First-principles data

r²SCAN with semicore states predicts that the 12 Zn atoms in amorphous Ga-Zn oxide (Ga:Zn = 5:1) (defect-free, quenched sample 2) (remark: such values missed their lab check; a learned potential made the glass) has a mean size of the quadrupole coupling C_Q of ⁶⁷Zn (over all) of 24.1 MHz, a mean size of the quadrupole coupling C_Q of ⁶⁷Zn (over the 8 bonded to 4 O) of 26.3 MHz and a mean size of the quadrupole coupling C_Q of ⁶⁷Zn (over the 4 bonded to 5 O) of 19.7 MHz.
B2GP-PLYP-D3(BJ)//ωB97X-D3(BJ) gives the gas-phase dissociative ionization e⁻ + TaEtCl4 → TaCl4⁺ + C2H5 + 2 e⁻ (remark: not checked against measurements) a thermochemical threshold energy at 0 K of 9.34 eV.
r2SCAN predicts that an In atom (bonded to 6 O; to 5 O without the defect; 3.82 Å from the defect) at an O vacancy (charge 0; the missing O was bonded to 1 Ga and 3 Zn; nearest metals Zn at 1.4 Å, Zn at 1.6 Å, Zn at 2.0 Å, Ga at 2.5 Å and Zn at 2.9 Å) in amorphous In-Ga-Zn oxide (In:Ga:Zn = 1:3:6) (remark: such values missed their lab check, which had only other elements; a learned potential made the glass) has a quadrupole coupling C_Q of ¹¹⁵In of 210 MHz and a field-gradient asymmetry η of 0.14.
r²SCAN+rVV10 on rescaled r²SCAN geometries predicts that Cl trapped at a vacancy of Al in CuAl2 (I4/mcm) (Cl next to 4 Al and 2 Cu, including the vacancy's formation, Cl taken from HCl with release of H2, removed Al referred to the pure element) (remark: not checked against measurements) has a solution energy (without zero-point energy) of 1.89 eV and a solution energy (with zero-point energy from r2SCAN) of 1.88 eV.
HISS gives fluorine interstitial (F_i) in a-In-Ga-Zn-O with In:Ga:Zn = 2:1:3 (at a site where it rests at charge -1 as a fluoride ion, with F bonded to Ga at 2.00 Å, Zn at 2.05 Å, In at 2.37 Å, Fermi level at the conduction band minimum, against ½F2) (remark: a learned potential made the glass; not checked against measurements; one site in one model) a formation energy (charge -1) of -3.49 eV.
r²SCAN molecular dynamics predicts that the recoil ejection of SiH from the surface of initially bare Si(100), with buckled dimers (p(2×2)), then modified (added H: 5.1 per nm²) (kick along the outward normal to the group SiH as a whole, which has 3 Si-Si bonds to the surface and whose Si lies 1.39 Å below the highest atom, 1.18 nm² cell at 0 K, one trajectory after a recoil of 9.696 eV) has a gain in potential energy (at 6.84 fs) of 1.06 eV, a gain in potential energy (at 14.16 fs) of 3.13 eV, a gain in potential energy (at 22.79 fs) of 5.09 eV, a gain in potential energy (at 32.39 fs) of 6.10 eV, a gain in potential energy (at 44.21 fs) of 6.17 eV and a gain in potential energy (at 58.69 fs) of 6.64 eV.
transition-state theory on r²SCAN+rVV10 gives one triplet O2 molecule in a-C:H with 36 at.% H (modeled as C96H54) (at the bottleneck of one cell, 21-membered C ring, centered 1.44 Å from the nearest atom of the unperturbed glass, shortest contact O–H 1.94 Å) (remark: not checked against measurements; the glass is a bond-switching model; the search can miss sites where the gas takes an electron or reacts; may hold only below about 10^5 Pa; uncertain by an order of magnitude or more; a real film may be far more permeable) a log10 of the permeability in mol/(m s Pa) (that cell's, dilute gas, 25 °C) of -31.9.
r2SCAN gives a Zn atom (bonded to 5 O; 3.76 Å from the defect) at an O vacancy holding one H (charge -1; as H on metal; the missing O was bonded to 1 In, 2 Ga and 1 Zn; nearest metals Zn at 1.6 Å, In at 2.0 Å, Ga at 2.3 Å, In at 3.2 Å and Ga at 3.4 Å) in amorphous InGaZnO4 of low density (5.24 g/cm³) (remark: such values missed their lab check; a learned potential made the glass; it may ionize in a larger cell; metals trap two of the electrons, and in HSE06 such forms are almost never as stable as charge +1) a quadrupole coupling C_Q of ⁶⁷Zn of -23.9 MHz and a field-gradient asymmetry η of 0.83.
r²SCAN+rVV10//rev-vdW-DF2 gives CH3C(C)CHC(C)CH3* → CH3C(C)CH* + CH3CC* on CN/Ru(0001) (CN precoverage = 2.0 nm⁻²) (1.02 nm² of surface per periodic cell) (remark: the same calculation in rev-vdW-DF2 missed its lab check on clean surfaces' barriers) an activation barrier from the adsorbed reactant of 1.52 eV, a reverse activation barrier from the separately adsorbed products of 1.04 eV and an energy of the transition state less that on the clean surface, both relative to the gas of 0.06 eV.
ωB97M-V//r²SCAN+rVV10 gives the reaction [C6H5N]H* + Mo(NtBu)2(NMe2)2 → [C6H5N]Mo(NtBu)2(NMe2)* + HNMe2 (Mo(NtBu)2(NMe2)2 = bis(tert-butylimido)bis(dimethylamido)molybdenum) at a full inhibitor layer of aniline (bound by aniline + OH* → C6H6N* + H2O; 4.5 per nm²), less one molecule per cell, on amorphous Al2O3 with 7.2 OH per nm² (1.11 nm² cell) (remark: not checked against measurements; crowded by its periodic images; one patch of a glass that a learned potential made; the slab has a lower form) an activation barrier (from the adsorbed state) of 2.39 eV.
r2SCAN gives N on Si's site in beta-Si3N4 (P63/m) (charge 0, C1 symmetry, local vibrational mode: the 2nd highest of 3 found about its light atoms, in a phonon gap) (remark: its lab check passed, but had no case like this; further local modes may be missing) an isotope shift of the harmonic wavenumber (¹⁵N in place of ¹⁴N at the defect's N) of -3.9 cm-1 and an isotope shift of the harmonic wavenumber (¹⁵N in place of ¹⁴N at an N 1.46 Å from the defect's N) of -10.1 cm-1.
harmonic transition-state theory on optB88-vdW//rev-vdW-DF2 gives the reaction MoO(H2O)N* → MoON* + H2O* on Mo/N-terminated β-Mo2N(001) (remark: the same calculation in rev-vdW-DF2 missed its lab check on barriers) a log10 of the forward rate constant in s⁻¹ (200 °C) of 7.2, a log10 of the forward rate constant in s⁻¹ (300 °C) of 8.2, a log10 of the forward rate constant in s⁻¹ (400 °C) of 8.9 and a log10 of the backward rate constant in s⁻¹ (300 °C, per site at unit coverages) of 9.8.
r²SCAN+rVV10 gives the reaction SiH4(g) → SiH3* + H* (dissociative adsorption; SiH3 goes to the As atom and H to the Ga atom) at the two atoms of one dimer (bare Ga and bare As) on adsorbate-free GaAs(001) with the c(4×4)α structure (middle dimer in its block, cell area 1.28 nm²) a zero-point correction to the activation barrier (from the adsorbed state) of -0.04 eV, a zero-point correction to the transition-state energy (relative to the separated reactants) of 0.00 eV, a zero-point correction to the adsorption energy before reaction of 0.04 eV and a zero-point correction to the reaction energy (from the separated reactants to the product) of 0.02 eV.
r²SCAN-D4/SMD//B3LYP-D4 with no outer waters predicts that the complex formation equilibrium C2H3N + [Zn(H2O)6]²⁺ ⇌ [Zn(C2H3N)(H2O)5]²⁺ + H2O in aqueous medium (ligand, in any protonation state: acetonitrile) (remark: the same calculation in ωB97M-V/SMD missed its lab check; the method's mean absolute error on like measurements is 8.8 log units) has a log10 of the binding constant at 25 °C of -0.4.
transition-state theory on optB88-vdW//r²SCAN+rVV10 gives the reaction O-H* + HfCp(NMe2)3 → O-Hf(C5H5)(NMe2)2* + HNMe2 (HfCp(NMe2)3 = (cyclopentadienyl)tris(dimethylamido)hafnium) at a full inhibitor layer of butanethiol (bound by BuSH + OH* → C4H9S* + H2O; 3.3 per nm²), less one molecule per cell, on non-crystalline HfO2 with 6.7 surface OH groups per square nanometer (1.19 nm² periodic slab, gas held at 10 Pa) (remark: not checked against measurements; an unconfirmed saddle; one patch of a glass that a learned potential made; with estimated vibrations) a Arrhenius activation energy of the reaction from the adsorbed state (250 °C) of 0.09 eV, a log10 of the rate constant of the reaction from the adsorbed state in s⁻¹ (250 °C) of 10.7 and a log10 of the reaction probability per collision (250 °C) of -0.6.
r2SCAN gives Al,Ti-codoped polar orthorhombic (Pca2_1) HfO2 with Al on 6.25% and Ti on 3.12% of the cation sites and compensating vacancies on 1.56% of the O sites (unstressed, a single quasi-random Hf29Al2TiO63 supercell, uniform P reversal in which polar and spacer layers trade places) (remark: the same calculation in r2SCAN+rVV10 missed its lab check; real films switch at far lower fields) an intrinsic coercive field from the path's steepest slope (forward) of 10.2 MV/cm and an intrinsic coercive field from the path's steepest slope (backward) of 6.9 MV/cm.